DFT results

1. antiperovskite Ti3InC(110) surface, TiInC termination above 2 Ti: r2SCAN meta-GGA work function 3.75 eV
2. orthorhombic Nb-Au compound NbAu(001) surface in Cmme, Au termination above Nb: r2SCAN meta-GGA work function 4.28 eV
3. rhombohedral Zr-Ti-Zn compound Zr3TiZn8(01-12) surface in R3m, 6 Zn termination above ZrTi: r2SCAN meta-GGA work function 4.63 eV
4. W2RhIr5 in Amm2, (001) surface, ending in 2 Ir over WIr: r2SCAN meta-GGA work function 5.21 eV